LaCu2Sn2 (C2/m) by r2SCAN -> ε2 at 0.5 eV excluding the intraband (Drude) term 22, ε2 at 0.75 eV excluding the intraband (Drude) term 20, ε2 at 1 eV excluding the intraband (Drude) term 22, ε2 at 1.25 eV excluding the intraband (Drude) term 22, ε2 at 1.5 eV excluding the intraband (Drude) term 20, ε2 at 2 eV excluding the intraband (Drude) term 21
Ge1 Ni5 Sc6 (No. 65) by r2SCAN -> ε2 at 3 eV excluding the intraband (Drude) term 13, ε2 at 5 eV excluding the intraband (Drude) term 10
La1 Pt1 Sr1 (No. 59) by r²SCAN+rVV10 -> ε2 at 0.5 eV excluding the intraband (Drude) term 36, ε2 at 0.75 eV excluding the intraband (Drude) term 30, ε2 at 1 eV excluding the intraband (Drude) term 37, ε2 at 1.25 eV excluding the intraband (Drude) term 28, ε2 at 1.5 eV excluding the intraband (Drude) term 18, ε2 at 2 eV excluding the intraband (Drude) term 9.7
Ir2 La1 Zn1 Zr1 (No. 119) by r2SCAN -> ε2 at 3 eV excluding the intraband (Drude) term 17, ε2 at 5 eV excluding the intraband (Drude) term 8.8
Ga1 Pt1 Sr1 Zn1 (No. 160) by r2SCAN -> ε2 at 0.5 eV excluding the intraband (Drude) term 42, ε2 at 0.75 eV excluding the intraband (Drude) term 47, ε2 at 1 eV excluding the intraband (Drude) term 35, ε2 at 1.25 eV excluding the intraband (Drude) term 20, ε2 at 1.5 eV excluding the intraband (Drude) term 16, ε2 at 2 eV excluding the intraband (Drude) term 7.5
MnRuSi2 (P4/mmm) by r2SCAN -> ε2 at 3 eV excluding the intraband (Drude) term 15, ε2 at 5 eV excluding the intraband (Drude) term 5.6
C15 Laves phase GdRu2 by r2SCAN -> ε2 at 3 eV excluding the intraband (Drude) term 13, ε2 at 5 eV excluding the intraband (Drude) term 9.0
Hf1 N1 Sn1 Zr1 (No. 187) by r2SCAN -> ε2 at 0.5 eV excluding the intraband (Drude) term 38, ε2 at 0.75 eV excluding the intraband (Drude) term 42, ε2 at 1 eV excluding the intraband (Drude) term 42, ε2 at 1.25 eV excluding the intraband (Drude) term 22, ε2 at 1.5 eV excluding the intraband (Drude) term 17, ε2 at 2 eV excluding the intraband (Drude) term 18
Be13 Yb1 (No. 226) by r2SCAN -> ε2 at 3 eV excluding the intraband (Drude) term 12, ε2 at 5 eV excluding the intraband (Drude) term 12
Y3SnB (Pm-3m) by r2SCAN -> ε2 at 0.5 eV excluding the intraband (Drude) term 25, ε2 at 0.75 eV excluding the intraband (Drude) term 19, ε2 at 1 eV excluding the intraband (Drude) term 17, ε2 at 1.25 eV excluding the intraband (Drude) term 17, ε2 at 1.5 eV excluding the intraband (Drude) term 16, ε2 at 2 eV excluding the intraband (Drude) term 17
Ag8 S1 Te2 (No. 12) by r2SCAN -> ε2 at 0.5 eV excluding the intraband (Drude) term 20, ε2 at 0.75 eV excluding the intraband (Drude) term 17, ε2 at 1 eV excluding the intraband (Drude) term 13, ε2 at 1.25 eV excluding the intraband (Drude) term 9.6, ε2 at 1.5 eV excluding the intraband (Drude) term 9.1, ε2 at 2 eV excluding the intraband (Drude) term 7.8
ordered Hf0.25Zr0.75Pd (No. 6) by r2SCAN -> ε2 at 3 eV excluding the intraband (Drude) term 9.6, ε2 at 5 eV excluding the intraband (Drude) term 10